Computed values

* amorphous InGaZnO_x (In/Ga/Zn molar ratio 1/4/1), Ga atom (neighbours O at 1.89, 1.94, 1.94 and 2.20 Å; H at 1.57 Å; nearest metal Ga at 2.86 Å; 1.57 Å from the defect) at an O vacancy holding two H (charge 0; as two H on metals; the missing O was bonded to 1 In and 2 Ga; nearest metals Ga at 2.1 Å, Ga at 2.4 Å, In at 2.5 Å, Ga at 2.9 Å and Ga at 3.3 Å): r2SCAN (remark: such values missed their lab check; a learned potential made the glass) ⁷¹Ga quadrupolar coupling constant C_Q 24.5 MHz, electric field gradient asymmetry parameter 0.29
* amorphous In-Ga-O with In:Ga = 1:5, Ga atom (bonded to 4 O; 3.97 Å from the defect) at an O vacancy (charge +2; the missing O was bonded to 1 In and 3 Ga; nearest metals In at 2.0 Å, Ga at 2.2 Å, Ga at 2.4 Å, Ga at 2.8 Å and Ga at 3.3 Å): r2SCAN (remark: such values missed their lab check; a learned potential made the glass; includes a lasting rearrangement of the glass) ⁷¹Ga quadrupolar coupling constant C_Q 26.0 MHz, electric field gradient asymmetry parameter 0.31
* amorphous InGaZnO4, Ga atom (neighbours O at 1.83, 1.84 and 1.92 Å; H at 1.62 Å; nearest metal In at 3.08 Å; 1.62 Å from the defect) at an O vacancy holding two H (charge +2; as one H on metal and a hydroxyl; the missing O was bonded to 2 In and 1 Ga; nearest metals Ga at 1.8 Å, In at 2.1 Å, In at 3.0 Å, Ga at 3.7 Å and Ga at 3.7 Å): r2SCAN (remark: such values missed their lab check; a learned potential made the glass; the sign means little, as η is near 1) ⁷¹Ga quadrupolar coupling constant C_Q -16.4 MHz, electric field gradient asymmetry parameter 0.95
* amorphous Ga2O3, Ga atom (bonded to 5 O at 1.81 to 2.03 Å), defect-free, quenched sample 1: LAK on r2SCAN geometries (remark: such values missed their lab check; a learned potential made the glass; the sign means little, as η is near 1) ⁷¹Ga quadrupolar coupling constant C_Q -10.5 MHz
* amorphous Ga-Zn-O with Ga:Zn = 5:1, Ga atom (bonded to 5 O at 1.81 to 2.10 Å), pristine structure from quench run 2: LAK on r2SCAN geometries (remark: such values missed their lab check; a learned potential made the glass) ⁷¹Ga quadrupolar coupling constant C_Q -19.0 MHz
* amorphous In-Ga-Zn oxide (In:Ga:Zn = 1:3:2), Ga atom (bonded to 5 O; 3.39 Å from the defect) (the higher in coupling of 2 such) at interstitial H (charge +1; as a hydroxyl; nearest metals Ga at 2.5 Å, Zn at 2.7 Å, In at 2.8 Å, Ga at 3.4 Å and Ga at 3.4 Å): r2SCAN (remark: such values missed their lab check; a learned potential made the glass) ⁷¹Ga quadrupolar coupling constant C_Q 15.8 MHz, electric field gradient asymmetry parameter 0.83
* amorphous In-Ga-O with In:Ga = 1:1, Ga atom (bonded to 4 O; to 5 O without the defect; 2.16 Å from the defect) at an O vacancy holding two H (charge +2; as one H on metal and a hydroxyl; the missing O was bonded to 1 In and 2 Ga; nearest metals In at 2.0 Å, Ga at 2.2 Å, Ga at 2.2 Å, Ga at 3.2 Å and In at 3.3 Å): HSE06 on r2SCAN geometries (remark: such values missed their lab check; a learned potential made the glass; the structure isn't a minimum in HSE06) ⁷¹Ga quadrupolar coupling constant C_Q 29.4 MHz
* amorphous Ga-Zn-O with Ga:Zn = 1:2, Ga atom (bonded to 4 O; 3.65 Å from the defect) at an O vacancy (charge +2; the missing O was bonded to 1 Ga and 2 Zn; nearest metals Zn at 2.1 Å, Ga at 2.5 Å, Zn at 2.5 Å, Ga at 2.6 Å and Ga at 3.7 Å): r2SCAN (remark: such values missed their lab check; a learned potential made the glass) ⁷¹Ga quadrupolar coupling constant C_Q 13.7 MHz, electric field gradient asymmetry parameter 0.85
* amorphous In-Ga-Zn oxide (In:Ga:Zn = 3:2:1), Ga atom (bonded to 5 O; 3.25 Å from the defect) at an O vacancy holding two H (charge +2; as one H on metal and a hydroxyl; the missing O was bonded to 2 In, 1 Ga and 1 Zn; nearest metals Ga at 1.9 Å, Zn at 2.4 Å, In at 2.7 Å, In at 3.0 Å and In at 3.7 Å): LAK on r2SCAN geometries (remark: such values missed their lab check; a learned potential made the glass) ⁷¹Ga quadrupolar coupling constant C_Q 4.5 MHz
* amorphous InGaZnO_x (In/Ga/Zn molar ratio 4/2/3), Ga atom (bonded to 4 O at 1.81 to 1.87 Å), pristine structure from quench run 6: r2SCAN with semicore states (remark: such values missed their lab check; a learned potential made the glass) ⁷¹Ga quadrupolar coupling constant C_Q 13.5 MHz
* amorphous InGaZnO_x (In/Ga/Zn molar ratio 3/1/2), Ga atom (bonded to 4 O at 1.82 to 1.93 Å), pristine structure from quench run 2: r2SCAN with semicore states (remark: such values missed their lab check; a learned potential made the glass) ⁷¹Ga quadrupolar coupling constant C_Q 23.2 MHz
* amorphous InGaZnO_x (In/Ga/Zn molar ratio 1/2/1), Ga atom (bonded to 5 O; 4.00 Å from the defect) at an O vacancy holding one H (charge -1; as H on metal; the missing O was bonded to 3 Ga; nearest metals Ga at 1.4 Å, Zn at 2.0 Å, Ga at 2.3 Å, Zn at 3.0 Å and Ga at 3.2 Å): r2SCAN (remark: such values missed their lab check; a learned potential made the glass; metals trap two of the electrons, and in HSE06 such forms are almost never as stable as charge +1) ⁷¹Ga quadrupolar coupling constant C_Q -26.8 MHz, electric field gradient asymmetry parameter 0.65
* amorphous In-Ga-O with In:Ga = 2:1, Ga atom (bonded to 4 O; 3.78 Å from the defect) at an O vacancy holding one H (charge -1; as H on metal; the missing O was bonded to 3 In and 1 Ga; nearest metals In at 1.7 Å, Ga at 2.2 Å, In at 2.2 Å, Ga at 2.5 Å and Ga at 3.5 Å): HSE06 on r2SCAN geometries (remark: such values missed their lab check; a learned potential made the glass; metals trap two of the electrons, and in HSE06 such forms are almost never as stable as charge +1) ⁷¹Ga quadrupolar coupling constant C_Q 18.1 MHz
* amorphous In-Ga-O with In:Ga = 3:1, Ga atom (bonded to 4 O; 3.23 Å from the defect) at interstitial H (charge +1; as a hydroxyl; nearest metals In at 2.5 Å, In at 2.7 Å, In at 2.7 Å, In at 2.9 Å and In at 3.0 Å): LAK on r2SCAN geometries (remark: such values missed their lab check; a learned potential made the glass; includes a lasting rearrangement of the glass) ⁷¹Ga quadrupolar coupling constant C_Q 19.2 MHz
* amorphous In-Ga-Zn oxide (In:Ga:Zn = 2:3:1), Ga atom (bonded to 4 O; 3.03 Å from the defect) at interstitial H (charge -1; as a hydroxyl; nearest metals Ga at 2.5 Å, In at 2.5 Å, Ga at 2.6 Å, Ga at 3.0 Å and Ga at 3.0 Å): r2SCAN (remark: such values missed their lab check; a learned potential made the glass; it may ionize in a larger cell; metals trap two of the electrons, and in HSE06 such forms are almost never as stable as charge +1) ⁷¹Ga quadrupolar coupling constant C_Q -9.3 MHz, electric field gradient asymmetry parameter 0.70
* amorphous InGaZnO_x (In/Ga/Zn molar ratio 2/1/1), Ga atom (bonded to 5 O; to 4 O without the defect; 3.51 Å from the defect) at an O vacancy (charge 0; the missing O was bonded to 1 Ga and 2 Zn; nearest metals Ga at 1.6 Å, Zn at 1.6 Å, Zn at 2.8 Å, Zn at 3.0 Å and Zn at 3.3 Å): HSE06 on r2SCAN geometries (remark: such values missed their lab check; a learned potential made the glass; the sign means little, as η is near 1) ⁷¹Ga quadrupolar coupling constant C_Q 13.0 MHz